DFT results

M'-type lutetium orthotantalate / r²SCAN+U / E_f: -3.62 eV/atom
sodium yttrium double carbonate in P2, #3 / r2SCAN / E_f: -2.23 eV/atom
CaTe2O5 in P21/c / r2SCAN / E_f: -1.76 eV/atom
Mn4N2ZnZr2 in I4mm, #107 / r²SCAN+rVV10 / E_f: -0.85 eV/atom
iron(III) vanadate in Imma, #74 / r²SCAN+U / E_f: -2.03 eV/atom [measured: FeVO4 (P-1): formation enthalpy = -277.72 kcal/mol (298 K)]
CoMn2Pt4 in P2/m, #10 / r2SCAN / E_f: -0.45 eV/atom
BiPd2AuO6 in Cmmm / r²SCAN+rVV10 / E_f: -0.66 eV/atom
CsKCl2 in Fm-3m / r²SCAN0 / E_f: -2.20 eV/atom
FeNa5O3 in Cmc21, #36 / r2SCAN / E_f: -1.28 eV/atom
EuBeCl4 in I41/amd / r2SCAN / E_f: -2.20 eV/atom
BLiNi2 in R-3m, #166 / r2SCAN / E_f: -0.21 eV/atom
Nb2S6Ti in Cm, #8 / optB86b-vdW / E_f: -1.15 eV/atom
O6PaTiU in Pc, #7 / PBE / E_f: -3.26 eV/atom
BiI2SeTl in P21/m, #11 / rev-vdW-DF2 / E_f: -0.48 eV/atom
AlO(OH) in Pmn21 / PBE+D3 / E_f: -2.33 eV/atom [measured: AlO(OH) (boehmite, Cmcm): formation enthalpy = -987.4 kJ/mol (298 K)]
F6Li2RbY in P21, #4 / r2SCAN / E_f: -3.60 eV/atom
Cs2FeAuF6 in P4/mmm / r²SCAN+U / E_f: -2.42 eV/atom
TiMo2N2 in R-3m / r2SCAN / E_f: -0.89 eV/atom
Ac2Pt2Sn in P4/mbm, #127 / PBE / E_f: -1.03 eV/atom
Sc3Sn2 in Pnma / r2SCAN / E_f: -0.63 eV/atom
Be2PtRb2Se4 in Cmc21, #36, treated as non-magnetic / r²SCAN+rVV10 / E_f: -0.99 eV/atom
Na7Fe3O10 in C2 / r²SCAN+U / E_f: -1.59 eV/atom
COS in R3m / rev-vdW-DF2 / E_f: -0.52 eV/atom
Lu2Hf6O15 in P1, no spin / r²SCANh / E_f: -3.83 eV/atom